Simulation summary

formula  symmetry  functional  remark  enthalpy of formation [eV atom⁻¹]
ordered Hf0.25Zr0.75SiS  I4mm  GGA-PBEsol  -  -1.33
LuIn3  Pm-3m  GGA-PBEsol  -  -0.38
AlB4N4P  Cm  rev-vdW-DF2  -  -0.74
SnWO5  Cm  DFT-LDA  doubtful: it includes the strain energy of another functional's geometry  -2.16
CuPt-ordered InAs0.5Sb0.5  -  r²SCAN  doubtful: it includes the strain energy of another functional's geometry  -0.29
La3Ni5Ge  Imma  GGA-PBE  -  -0.39
ordered Hf0.5Zr0.5I2Cl2  P2  DFT-LDA  doubtful: it includes the strain energy of another functional's geometry  -1.66
ordered InTe0.25Se0.25S0.5  P3m1  r2SCAN+rVV10  doubtful: it includes the strain energy of another functional's geometry  -0.61
ordered Hf0.5Zr0.5GeO4  I-4m2  r²SCAN  -  -2.80
TiPd6Ge3Si3  P3m1  DFT-LDA  not the ground state; doubtful: it includes the strain energy of another functional's geometry  -0.37
TaLiS2  P6_3/mmc  PET-MAD-S 1.6 (machine-learned potential)  -  -1.24
ordered Hf0.5Zr0.5NbO4  C2/m  GGA-PBE  -  -2.95
Mo3Mn3Pt2  P-6m2  r²SCAN  doubtful: it includes the strain energy of another functional's geometry  0.12
Ba2OS  R-3m  DFT-LDA  -  -2.42
WV3P4  P-3m1  GGA-PBEsol  -  -0.81
KLaTi2O6  P4/mmm  MACE-MPA-0 (machine-learned potential)  -  -3.20
Sc3LaB  Pm-3m  MACE-MPA-0 (machine-learned potential)  -  -0.03
ordered In0.4Al0.6P0.2Sb0.8  R3m  PET-OMat-S (machine-learned potential)  -  -0.14
VAl3O6  R3  GGA-PBE  -  -2.77
Ba2LaTaO6  R-3  MACE-MPA-0 (machine-learned potential)  -  -3.25
ordered GaSb0.25As0.75  P-43m  PET-OMat-S+D3(BJ) (machine-learned potential)  -  -0.22
Sn2Pt3Se10  P-3m1  vdW-DF-C09  doubtful: it includes the strain energy of another functional's geometry  -0.33
Sr2HfPbO6  I4/m  GGA-PBE  -  -2.54
BaCa2PbSe  P4/mmm  RPBE  -  -0.85